Relaxed structures from a DFT study of Fe on In's site at the In core of the 30° Shockley partial in InP (F-43m)

They can include metastable forms and reference structures, such as a clean host or a free molecule. Learned potentials proposed many of the starting structures, and made any amorphous part.

The defect in the dipole's cell (FeIn287P288, charge -1, net moment 4 μB), relaxed in r2SCAN:
576
Lattice="22.3452 -20.4671 0.9988 21.172 20.4671 -0.9253 0 0 16.707" pbc="T T T"
P 13.005 9.796 -0.406
In 27.559 7.206 -0.26
P 27.515 9.767 -0.259
In 15.435 10.635 -0.275
In 29.908 10.637 -0.343
P 17.896 6.388 -0.227
P 25.147 6.368 -0.197
In 20.318 7.225 -0.192
P 20.286 9.781 -0.207
In 22.701 10.626 -0.204
P 15.465 13.195 -0.25
P 22.699 13.184 -0.164
In 17.889 14.045 -0.173
In 25.106 14.032 -0.2
In 25.233 3.806 -0.134
P 17.962 16.602 -0.08
P 25.13 16.59 -0.115
In 20.384 17.47 -0.058
In 15.861 0.443 0.034
In 22.954 0.409 0.028
P 13.522 -0.479 0.14
In 28.016 -2.909 0.238
In 13.549 -3.035 0.294
P 30.529 -7.22 0.391
P 32.962 -3.72 0.373
In 11.176 -6.57 0.484
In 32.942 -6.293 0.484
P 11.226 -4.052 0.495
P 8.737 -7.285 0.619
In 6.346 -3.007 0.738
In 35.398 -2.921 0.846
P 6.395 -0.442 0.873
In 4.06 0.47 0.994
P 42.959 -0.439 1.099
In 40.56 0.424 1.163
P 4.407 3.005 1.245
P 35.584 -0.386 1.264
In 6.859 3.837 1.305
P 6.921 6.393 1.42
In 35.912 3.878 1.51
P 9.976 -0.637 1.632
P 35.964 6.432 1.552
In 9.359 7.213 1.616
P 11.893 2.924 1.718
P 33.513 3.122 1.678
In 31.142 7.269 1.69
P 31.129 9.822 1.727
In 11.794 10.684 1.664
In 14.303 3.829 1.845
In 28.864 3.77 1.822
P 28.768 6.35 1.813
P 14.244 6.387 1.764
P 16.654 9.788 1.824
In 26.315 10.619 1.836
P 31.161 -0.423 1.862
P 21.527 6.375 1.903
In 16.671 7.23 1.852
In 23.943 7.217 1.89
P 23.905 9.776 1.881
In 19.076 10.633 1.88
P 19.092 13.192 1.918
P 26.306 13.178 1.874
In 21.506 14.044 1.934
In 26.619 0.397 2.03
P 19.186 2.976 1.954
P 26.441 2.961 1.953
In 21.604 3.817 1.968
P 21.566 16.603 2.027
In 23.976 17.468 2
P 24.197 -0.436 2.109
In 12.245 0.412 2.143
In 19.353 0.426 2.134
In 21.933 -16.618 2.248
P 16.948 -0.426 2.185
P 19.528 -17.483 2.294
P 22.004 -14.06 2.333
In 24.419 -13.207 2.34
In 21.997 -6.387 2.338
P 21.934 -3.834 2.262
In 17.103 -2.98 2.299
In 24.351 -2.985 2.265
In 33.423 0.641 2.285
In 17.192 -13.197 2.393
P 17.2 -10.64 2.424
P 24.445 -10.648 2.37
In 19.607 -9.793 2.374
In 26.866 -9.797 2.416
P 19.584 -7.236 2.357
P 26.86 -7.241 2.384
In 14.751 -6.407 2.447
P 14.708 -3.848 2.408
P 29.239 -3.828 2.352
In 31.644 -2.874 2.393
In 29.281 -6.375 2.458
In 9.963 -3.103 2.478
P 31.727 -10.68 2.561
In 12.371 -9.828 2.563
P 12.356 -7.274 2.608
P 34.16 -7.21 2.597
In 7.533 -6.439 2.716
In 36.594 -6.391 2.825
P 7.56 -3.886 2.776
In 7.827 0.431 2.804
P 36.653 -3.833 2.915
In 39.097 -3.004 3.014
P 2.974 -0.438 3.101
P 39.35 -0.453 3.227
In 0.583 0.436 3.159
In 36.95 0.379 3.327
P 8.135 2.931 3.377
P 37.095 2.961 3.564
In 10.593 3.729 3.745
P 10.584 6.313 3.728
In 34.768 7.259 3.659
In 32.369 3.971 3.794
P 32.341 6.505 3.787
In 13.001 7.219 3.835
P 13.005 9.792 3.772
In 29.926 10.647 3.827
P 30.028 2.957 3.95
In 27.568 7.212 3.901
P 27.528 9.776 3.911
In 15.431 10.642 3.902
P 15.453 13.204 3.927
P 15.527 2.973 3.971
In 17.957 3.817 4.028
In 25.234 3.812 4.026
P 17.89 6.375 3.952
P 25.155 6.373 3.975
In 20.312 7.22 3.986
P 20.288 9.779 3.969
In 22.704 10.63 3.973
P 22.715 13.191 4.011
In 17.878 14.045 4.008
In 25.125 14.048 3.977
In 30.13 0.37 4.059
P 22.823 2.969 4.062
P 17.941 16.602 4.109
P 25.191 16.612 4.059
In 20.361 17.465 4.124
P 20.59 -0.435 4.207
P 27.728 -0.45 4.197
In 15.663 0.427 4.237
In 22.992 0.416 4.184
P 23.13 -17.473 4.335
In 25.549 -16.61 4.34
In 20.725 -2.987 4.345
In 18.311 -16.63 4.391
P 25.628 -14.053 4.433
In 20.792 -13.209 4.427
P 23.208 -7.241 4.434
In 18.378 -6.394 4.448
P 18.32 -3.839 4.38
P 25.567 -3.843 4.377
In 27.991 -2.987 4.413
P 13.222 -0.435 4.369
P 18.386 -14.066 4.469
In 28.052 -13.204 4.5
P 20.811 -10.649 4.46
P 28.091 -10.643 4.516
In 15.998 -9.802 4.524
In 23.225 -9.798 4.455
P 15.975 -7.249 4.518
In 25.629 -6.396 4.46
P 32.984 -3.72 4.538
In 13.476 -2.987 4.475
P 13.6 -10.661 4.619
In 30.519 -9.787 4.629
P 30.532 -7.218 4.567
In 11.114 -6.364 4.669
In 32.95 -6.298 4.656
P 11.058 -3.77 4.688
P 8.732 -7.263 4.794
In 6.434 -3 4.906
In 35.445 -2.967 5.017
P 6.74 -0.439 4.997
In 4.294 0.428 5.136
In 33.563 0.633 5.099
P 42.874 -0.441 5.287
In 40.479 0.428 5.361
P 4.446 2.983 5.411
P 35.823 -0.467 5.465
In 6.883 3.82 5.463
P 6.933 6.382 5.583
In 35.942 3.886 5.67
P 35.973 6.438 5.736
P 33.56 3.086 5.849
In 9.364 7.212 5.785
In 11.794 10.683 5.84
P 11.842 2.889 5.926
P 14.23 6.364 5.946
In 31.142 7.285 5.896
P 31.128 9.833 5.909
In 14.275 3.799 6.034
In 28.821 3.816 6.019
P 28.759 6.381 5.994
In 16.66 7.219 6.027
P 16.65 9.78 5.997
In 26.316 10.609 6.009
P 19.196 2.975 6.128
P 26.42 2.966 6.13
In 21.613 3.817 6.143
P 21.531 6.373 6.078
In 23.947 7.214 6.063
P 23.905 9.772 6.057
In 19.073 10.627 6.055
P 19.094 13.186 6.09
P 26.301 13.167 6.055
In 21.509 14.043 6.105
P 31.451 -0.39 6.174
P 21.573 16.603 6.191
In 23.983 17.476 6.156
P 16.972 -0.435 6.282
P 24.152 -0.445 6.305
In 19.371 0.424 6.269
In 26.548 0.411 6.272
In 21.917 -16.616 6.427
P 21.927 -3.838 6.449
P 19.509 -17.48 6.471
P 21.998 -14.058 6.51
In 24.411 -13.198 6.518
P 24.444 -10.641 6.546
P 19.581 -7.237 6.542
In 21.994 -6.392 6.52
P 14.71 -3.857 6.534
P 29.258 -3.816 6.531
In 17.104 -2.988 6.455
In 24.343 -2.994 6.451
In 17.2 -13.193 6.571
P 17.201 -10.637 6.609
In 19.608 -9.793 6.555
In 26.867 -9.793 6.596
P 26.865 -7.235 6.561
In 14.757 -6.413 6.604
In 29.29 -6.373 6.636
In 31.682 -2.905 6.573
In 12.104 0.404 6.564
P 31.728 -10.682 6.735
In 12.373 -9.83 6.7
P 12.359 -7.279 6.697
P 34.157 -7.212 6.776
In 7.528 -6.456 6.903
In 9.927 -3.102 6.917
In 36.591 -6.395 7.016
P 7.529 -3.907 6.997
P 36.642 -3.839 7.124
In 39.08 -2.991 7.204
P 3.004 -0.427 7.188
In 7.684 0.448 7.231
In 0.605 0.436 7.274
P 39.3 -0.439 7.453
In 36.901 0.453 7.592
P 8.091 2.968 7.58
P 9.934 -0.628 7.742
P 37.094 3.008 7.757
In 34.757 7.274 7.838
In 10.562 3.749 7.942
In 32.367 3.882 7.948
P 10.575 6.327 7.907
P 32.353 6.443 7.957
In 12.997 7.224 8.012
P 13.004 9.797 7.95
In 29.91 10.635 8.01
P 15.558 2.978 8.144
P 29.997 2.993 8.126
P 17.898 6.388 8.127
In 27.555 7.207 8.094
P 20.287 9.781 8.146
P 27.515 9.768 8.093
In 15.435 10.636 8.079
In 22.702 10.624 8.149
P 15.464 13.196 8.104
In 30.18 0.444 8.218
P 22.816 2.965 8.246
In 17.975 3.835 8.199
In 25.227 3.81 8.22
P 25.146 6.368 8.157
In 20.32 7.224 8.162
P 22.7 13.183 8.189
In 17.888 14.045 8.181
In 25.107 14.029 8.153
P 25.131 16.587 8.238
P 17.962 16.602 8.274
In 20.385 17.47 8.296
P 20.54 -0.432 8.396
P 27.782 -0.436 8.352
In 15.864 0.443 8.389
In 22.95 0.411 8.384
P 23.137 -17.475 8.499
In 25.559 -16.613 8.498
In 20.706 -2.984 8.525
P 13.524 -0.478 8.494
In 18.322 -16.621 8.578
P 18.39 -14.059 8.65
P 25.631 -14.056 8.598
In 20.795 -13.206 8.608
P 20.817 -10.647 8.638
In 23.23 -9.796 8.635
P 23.215 -7.239 8.612
In 18.363 -6.389 8.628
In 25.635 -6.391 8.638
P 18.296 -3.832 8.559
P 25.578 -3.837 8.554
In 13.55 -3.035 8.647
In 28.002 -2.978 8.592
In 28.059 -13.218 8.667
P 28.091 -10.654 8.691
In 15.982 -9.797 8.703
P 15.954 -7.239 8.699
P 30.528 -7.226 8.747
P 32.972 -3.737 8.73
P 13.573 -10.633 8.798
In 30.517 -9.796 8.805
In 11.177 -6.57 8.837
In 32.948 -6.313 8.84
P 11.227 -4.053 8.848
P 8.738 -7.287 8.972
In 6.347 -3.008 9.091
In 35.412 -2.921 9.203
P 6.395 -0.443 9.226
In 4.06 0.469 9.346
P 42.959 -0.439 9.45
In 40.56 0.424 9.514
P 35.608 -0.389 9.625
P 4.407 3.005 9.599
In 6.859 3.837 9.659
P 6.921 6.393 9.775
In 35.917 3.88 9.87
P 35.967 6.434 9.909
P 9.976 -0.638 9.985
P 33.517 3.118 10.046
In 9.36 7.213 9.971
In 11.793 10.686 10.021
P 11.893 2.924 10.072
P 14.245 6.387 10.118
In 31.149 7.274 10.053
P 31.131 9.825 10.081
In 14.304 3.829 10.198
In 28.834 3.812 10.249
P 28.764 6.377 10.177
In 16.672 7.23 10.205
In 23.944 7.216 10.248
P 16.655 9.788 10.177
P 23.906 9.775 10.235
In 19.076 10.633 10.233
In 26.316 10.617 10.191
P 26.306 13.177 10.228
P 19.189 2.975 10.309
P 26.43 2.965 10.314
In 21.607 3.817 10.327
P 21.529 6.374 10.258
P 19.092 13.191 10.272
In 21.506 14.044 10.287
P 31.247 -0.443 10.358
In 26.591 0.41 10.445
P 21.566 16.602 10.38
In 23.977 17.467 10.352
P 16.952 -0.425 10.541
P 24.183 -0.44 10.471
In 12.245 0.412 10.496
In 19.358 0.426 10.494
P 19.527 -17.483 10.647
In 21.932 -16.619 10.601
P 21.931 -3.835 10.617
In 24.349 -2.99 10.628
P 22.004 -14.061 10.687
In 17.195 -13.196 10.749
In 24.419 -13.208 10.694
P 24.444 -10.65 10.725
In 19.608 -9.793 10.728
P 19.583 -7.237 10.711
P 26.856 -7.245 10.739
In 21.996 -6.39 10.693
P 29.233 -3.835 10.715
In 17.105 -2.979 10.653
In 33.499 0.655 10.72
P 17.2 -10.639 10.778
In 26.865 -9.801 10.771
In 14.752 -6.405 10.801
In 29.279 -6.387 10.816
P 14.71 -3.847 10.762
In 9.963 -3.103 10.831
In 31.651 -2.933 10.756
P 31.727 -10.68 10.916
In 12.374 -9.824 10.919
P 12.357 -7.271 10.962
P 34.157 -7.206 10.963
In 7.534 -6.44 11.069
P 7.56 -3.886 11.129
In 36.594 -6.392 11.181
In 7.827 0.43 11.157
P 36.653 -3.835 11.275
In 39.099 -3.005 11.37
P 2.974 -0.439 11.454
In 0.583 0.435 11.512
P 39.364 -0.456 11.585
In 36.966 0.374 11.695
P 8.135 2.931 11.731
P 37.095 2.958 11.922
In 34.769 7.261 12.017
In 10.593 3.729 12.098
P 10.584 6.313 12.082
P 32.342 6.509 12.148
P 13.005 9.793 12.127
In 32.371 3.974 12.165
In 13.001 7.22 12.188
In 29.926 10.649 12.182
P 15.527 2.972 12.324
P 30.029 2.963 12.325
P 17.89 6.375 12.305
P 25.155 6.372 12.333
In 20.313 7.22 12.341
In 27.565 7.218 12.274
P 20.288 9.779 12.322
P 27.527 9.781 12.271
In 15.431 10.642 12.255
In 22.704 10.63 12.327
P 15.454 13.203 12.282
In 25.125 14.048 12.33
P 22.824 2.967 12.422
In 17.958 3.817 12.382
In 25.235 3.811 12.405
P 22.715 13.191 12.365
In 17.879 14.044 12.362
P 25.191 16.612 12.412
In 30.144 0.379 12.534
P 17.942 16.601 12.464
In 20.361 17.465 12.477
P 20.598 -0.434 12.568
P 27.74 -0.445 12.572
In 15.663 0.426 12.59
In 23.002 0.415 12.563
P 23.13 -17.473 12.688
In 18.31 -16.631 12.745
In 25.549 -16.61 12.693
P 18.321 -3.838 12.734
P 25.568 -3.841 12.735
In 20.726 -2.986 12.702
P 13.222 -0.435 12.722
P 18.386 -14.066 12.824
P 25.628 -14.053 12.787
In 20.792 -13.209 12.781
P 20.812 -10.648 12.815
In 23.226 -9.797 12.81
P 23.209 -7.24 12.789
In 18.379 -6.393 12.803
In 25.63 -6.394 12.818
In 13.476 -2.987 12.829
In 27.992 -2.983 12.784
In 28.052 -13.203 12.854
P 28.091 -10.642 12.871
In 15.999 -9.801 12.879
P 15.976 -7.247 12.872
P 30.532 -7.215 12.925
P 32.971 -3.7 12.918
P 13.601 -10.659 12.974
In 30.519 -9.784 12.984
In 11.114 -6.363 13.024
In 32.945 -6.283 13.021
P 11.058 -3.769 13.042
P 8.732 -7.261 13.148
In 6.434 -2.999 13.259
In 35.443 -2.963 13.375
P 6.739 -0.439 13.35
In 4.293 0.428 13.489
In 33.543 0.62 13.53
P 42.879 -0.442 13.642
In 40.486 0.428 13.719
P 35.828 -0.467 13.826
P 4.445 2.984 13.764
In 6.883 3.82 13.816
P 6.933 6.382 13.937
In 35.938 3.886 14.027
P 35.975 6.438 14.092
In 9.364 7.214 14.139
P 33.56 3.095 14.217
In 11.793 10.688 14.193
P 11.841 2.889 14.279
P 14.23 6.363 14.299
In 31.135 7.287 14.256
P 31.127 9.835 14.264
In 14.275 3.799 14.387
In 28.849 3.795 14.437
P 21.53 6.374 14.432
P 28.76 6.367 14.355
In 16.66 7.219 14.38
In 23.945 7.215 14.421
P 16.65 9.779 14.35
P 23.904 9.773 14.411
In 19.073 10.627 14.408
In 26.314 10.613 14.367
P 19.094 13.186 14.444
P 26.299 13.171 14.41
P 19.194 2.975 14.482
P 26.432 2.961 14.491
In 21.611 3.817 14.501
In 21.509 14.044 14.458
P 21.573 16.603 14.545
In 23.982 17.477 14.51
P 16.971 -0.435 14.636
In 19.369 0.425 14.624
P 24.189 -0.436 14.674
P 31.422 -0.279 14.679
In 26.608 0.404 14.694
P 19.51 -17.48 14.825
In 21.918 -16.615 14.78
P 21.933 -3.833 14.804
In 17.103 -2.988 14.809
In 24.351 -2.985 14.814
P 21.999 -14.056 14.864
In 17.2 -13.192 14.926
In 24.412 -13.195 14.872
P 24.447 -10.637 14.901
In 19.61 -9.79 14.909
P 19.584 -7.234 14.896
P 26.871 -7.227 14.916
In 21.997 -6.387 14.875
P 14.71 -3.857 14.888
P 29.266 -3.797 14.892
In 31.667 -2.809 14.942
In 12.103 0.404 14.917
P 17.202 -10.636 14.964
In 26.87 -9.785 14.95
In 14.757 -6.413 14.958
In 29.294 -6.351 14.992
P 31.728 -10.681 15.089
In 12.372 -9.83 15.055
P 12.359 -7.278 15.051
P 34.155 -7.207 15.133
In 7.527 -6.454 15.257
In 9.927 -3.102 15.27
In 36.59 -6.395 15.371
P 7.528 -3.905 15.35
P 36.641 -3.84 15.48
P 3.004 -0.426 15.542
In 39.078 -2.992 15.558
In 0.606 0.436 15.629
In 7.682 0.449 15.584
P 39.305 -0.44 15.809
In 36.905 0.447 15.949
P 8.091 2.968 15.933
P 9.933 -0.628 16.096
P 37.096 3.004 16.11
In 34.744 7.264 16.189
In 10.561 3.749 16.295
In 32.306 3.857 16.3
P 10.575 6.327 16.26
P 32.343 6.428 16.308
In 12.996 7.224 16.364
P 30.01 2.814 16.468
P 15.556 2.978 16.497
Fe 30.2 0.435 16.588
P 22.817 2.965 16.6
In 17.972 3.836 16.552
P 20.541 -0.431 16.748
P 27.963 -0.369 16.721
P 23.137 -17.474 16.853
In 18.322 -16.621 16.932
In 25.558 -16.612 16.851
P 18.296 -3.832 16.913
P 25.598 -3.822 16.908
In 20.706 -2.984 16.878
P 18.391 -14.059 17.004
P 25.631 -14.055 16.952
In 20.796 -13.204 16.961
In 28.059 -13.215 17.02
P 28.092 -10.651 17.044
P 20.82 -10.644 16.992
In 23.233 -9.79 16.988
P 23.222 -7.233 16.965
In 18.362 -6.39 16.981
In 25.642 -6.376 16.991
In 15.979 -9.8 17.056
P 15.954 -7.241 17.053
P 13.57 -10.64 17.151
In 30.517 -9.789 17.158
